crystal & system & method & remark & result \\
\hline
pristine Si(001)(2×1) & band of the Si-N stretch of NH2 bonded to Si (mixed with the motion of the slab's own bonds; one mode per cell) at the reacting site after the step NH3(g) → NH2* + H* (at the two atoms of one dimer (bare Si and bare Si)), supercell cross-section 2.4 nm² & GGA-PBEsol & not checked against measurements; the product may have lower forms; rough, from few k-points & in-plane IR intensity per cell (x + y) 19 km/mol \\
OH-terminated α-cristobalite SiO2(101) with 4.9 single Si-OH groups per nm² & band of the bend of OH bonded to Si (the higher in wavenumber of 2 such; one mode per cell) at the reacting site after the step O-H* + SiPh(OMe)3 → O-SiPh(OMe)2* + MeOH, supercell cross-section 1.6 nm² & r2SCAN+rVV10 & not checked against measurements; the product may have lower forms & absolute IR intensity A per cell (E-field perpendicular to the surface) 6.5 km/mol \\
hydroxyl-covered (0001) face of alpha-Al2O3 with 15.3 bridged OH groups/nm² & band of the bend of OH bonded to two Al (the highest in wavenumber of 3 such; one mode per cell) at the reacting site after the step O-H* + SiMe3(NMe2) → O-SiMe3* + HNMe2, supercell cross-section 1.4 nm² & GGA-PBEsol & not checked against measurements; the product may have lower forms; rough, from few k-points & in-plane IR intensity per cell (x + y) 440 km/mol \\
OH-terminated 4H-SiC(0001) (one OH per surface Si atom) & band of the Si-O stretch of OH bonded to Si (mixed with the motion of the slab's own bonds; the higher in wavenumber of 2 such; one mode per cell), supercell cross-section 1.0 nm² & rev-vdW-DF2 & not checked against measurements; an idealized termination & absolute IR intensity A per cell (E-field perpendicular to the surface) 350 km/mol \\